Formula  System  Theory  Remark  Result
alpha-stannous oxide  In-for-Sn substitution neighboring an Y-for-Sn substitution, charge 0, atom: O with 3 Sn at 2.20 to 2.21 Å and 1 In at 2.34 Å, 2.3 Å from the defect  HSE06 ΔSCF on r²SCAN geometries  such values missed their lab check  core-level O 1s binding-energy shift (relative to the perfect crystal) -0.14 eV
monoclinic zirconium oxide  Ge-for-Zr substitution neighboring a Sr-for-Zr substitution, charge -2, atom: O with 1 Ge at 1.81 Å, 1 Zr at 2.10 Å and 1 Sr at 2.39 Å, 1.8 Å from the defect  r²SCAN ΔSCF  such values missed their lab check  core-level O 1s binding-energy shift (relative to the same site in the perfect crystal) -0.55 eV; core-level O 1s binding-energy shift (relative to the mean over O's sites in the perfect crystal) -0.78 eV; initial-state part of the O 1s shift (relative to the same site in the perfect crystal) -0.70 eV; final-state (screening) part of the O 1s shift (relative to the same site in the perfect crystal) 0.15 eV
hydroxylated α-Al2O3(0001) surface with 15.3 bridging OH groups per nm²  surface O atom (bonded to 2 Al, and to Ga of the adsorbate; accepting an H bond from O; level with the adsorbate-free surface's top heavy atom) beside the adsorbed product of the step O-H* + GaMe3 → O-GaMe2* + CH4, coverage = 0.73/nm2  PBEsol ΔSCF on r²SCAN+rVV10 geometries  its lab check passed, but had no case like this; the product may have lower forms  core-level O 1s binding-energy shift (relative to the substrate's own line) -0.42 eV
amorphous In-Ga-Zn oxide (In:Ga:Zn = 3:2:1)  O atom (of a hydroxyl; neighbours Zn at 2.08 Å (which has 4 O), In at 2.15 Å (6 O), In at 2.32 Å (6 O); H at 0.999 Å; 1.0 Å from the defect) at interstitial H (charge +1; as a hydroxyl; nearest metals In at 2.5 Å, Zn at 2.5 Å, Zn at 2.8 Å, In at 2.9 Å and In at 3.0 Å)  r²SCAN ΔSCF  a learned potential made the glass; without the cell's charged background, about 0.2 eV higher per unit of positive charge  core-level O 1s binding-energy shift (relative to its element's mean in the defect-free film) 1.31 eV
a-InGaZnO (In:Ga:Zn = 1:3:6)  O atom (neighbours Zn at 1.98 Å (which has 4 O), Zn at 1.99 Å (4 O), Zn at 2.01 Å (4 O), In at 2.18 Å (3 O); 1.54 Å from the defect) at an O vacancy (charge 0; the missing O was bonded to 1 In, 1 Ga and 2 Zn; nearest metals In at 1.6 Å, Ga at 1.9 Å, Zn at 2.1 Å, Zn at 2.1 Å and Zn at 3.5 Å)  r²SCAN ΔSCF  not checked against measurements; a learned potential made the glass  core-level O 1s binding-energy shift (relative to its element's mean in the defect-free film) -0.03 eV
HfO2/SiO2 on Si(001)  O atom (bonded to 2 Si at 1.61 to 1.65 Å with an angle of 148°; 2.2 Å from the defect's centre; 1.1 Å into the amorphous SiO2 from the Si/SiO2 interface at the channel's upper face) at an O vacancy (charge 0; 0.1 Å into the amorphous SiO2 from the Si/SiO2 interface at the channel's upper face) in a stack  r²SCAN ΔSCF on HSE06 geometries  atoms' shifts narrowly missed their lab check; one small model of the interface  core-level O 1s binding-energy shift (relative to the same atom without the defect) -0.08 eV
amorphous indium gallium oxide with an atomic In:Ga ratio of 1:2  O atom (neighbours Ga at 1.84 Å (which has 4 O), Ga at 1.84 Å (4 O), Ga at 1.89 Å (5 O)), sample 3, generated by quenching, no defect introduced  HSE06 ΔSCF on r²SCAN geometries  not checked against measurements; a learned potential made the glass  core-level O 1s binding-energy shift (relative to its element's mean in the defect-free film) 1.14 eV
hydroxylated hexagonal La2O3(0001) (10.0 OH/nm²)  surface O atom (bonded to 3 La, and to Hf of the adsorbate; 0.3 Å below the adsorbate-free surface's top heavy atom) beside the adsorbed product of the step O-H* + O-Hf(C5H5)(NMe2)2* → (O)2Hf(C5H5)(NMe2)* + HNMe2 (earlier: HfCp(NMe2)3 binds at O-H and loses NMe2 as HNMe2), coverage = 0.83/nm2  HSE06 ΔSCF on r²SCAN+rVV10 geometries  its lab check passed, but had no case like this; one of several forms of this termination; the surface is metastable, as it has a lower form; the substrate's O line converged slowly; the product may have lower forms; a little less sure, as it converged slowly  core-level O 1s binding-energy shift (relative to the substrate's own line) 1.01 eV
structural model 4 of SiO2 on (001)-oriented Si  O atom (bonded to 2 Si at 1.63 to 1.64 Å with an angle of 130°; 2.0 Å from the defect's centre; 2.4 Å into the amorphous SiO2 from the interface) at a Si dangling bond (backed by three O) with added F (charge 0; 4.0 Å into the amorphous SiO2 from the interface) in a stack  r²SCAN ΔSCF on HSE06 geometries  atoms' shifts narrowly missed their lab check; one small model of the interface  core-level O 1s binding-energy shift (relative to the mean line inside the amorphous SiO2 without the defect) -0.14 eV
amorphous indium gallium oxide with an atomic In:Ga ratio of 1:5  O atom (of those within 4 Å) whose 1s level changes most at interstitial H (charge -1)  HSE06 ΔSCF on r²SCAN geometries  not checked against measurements; a learned potential made the glass; without the cell's charged background, about 0.2 eV higher per unit of positive charge; some sites include a lasting rearrangement of the glass; most sites probably have a lower form  core-level O 1s binding-energy shift (relative to its element's mean in the defect-free film, mean over 32 sites) -0.31 eV; core-level O 1s binding-energy shift (relative to its element's mean in the defect-free film, lowest of 32 sites) -1.23 eV; core-level O 1s binding-energy shift (relative to its element's mean in the defect-free film, highest of 32 sites) 0.54 eV; core-level O 1s binding-energy shift (relative to its element's mean in the defect-free film, mean over the 14 sites where it's bonded to 3 Ga) -0.16 eV; core-level O 1s binding-energy shift (relative to its element's mean in the defect-free film, mean over the 3 sites where it's bonded to 2 In and 1 Ga) -0.50 eV; core-level O 1s binding-energy shift (relative to its element's mean in the defect-free film, mean over the 8 sites where it's bonded to 1 In and 2 Ga) -0.43 eV
amorphous In-Zn oxide (In:Zn = 1:5)  O atom (of a hydroxyl; neighbours Zn at 2.03 Å (which has 4 O), In at 2.24 Å (6 O), In at 2.26 Å (5 O); H at 1.011 Å; 1.01 Å from the defect) at interstitial H (charge +1; as a hydroxyl; nearest metals Zn at 2.3 Å, Zn at 2.4 Å, In at 2.5 Å, In at 2.7 Å and Zn at 2.9 Å)  HSE06 ΔSCF on r²SCAN geometries  a learned potential made the glass; without the cell's charged background, about 0.2 eV higher per unit of positive charge  core-level O 1s binding-energy shift (relative to its element's mean in the defect-free film) 1.18 eV
hydroxylated wurtzite ZnO(0001) surface with 5.6 OH per nm² in bridge sites  O atom (bonded to C; 3.7 Å above the adsorbate-free surface's top heavy atom; one of 3 alike) of intact adsorbed Mo(CO)6, coverage = 0.92/nm2  r²SCAN ΔSCF on r²SCAN+rVV10 geometries  not checked against measurements; the slab has an unscreened polarization field; a bond of the surface opens  core-level O 1s binding-energy shift (relative to O bonded to C in gaseous hexacarbonylmolybdenum) -3.50 eV; initial-state part of the O 1s shift (relative to O bonded to C in gaseous hexacarbonylmolybdenum) -2.33 eV; final-state (screening) part of the O 1s shift (relative to O bonded to C in gaseous hexacarbonylmolybdenum) -1.17 eV